Simulation summary

crystal; space group; theory; heat of formation [eV atom⁻¹]
Hf6AlSiC4; No. 187; revPBE; -0.85
PbB2SiO6; No. 148; DFT (PBEsol); -2.30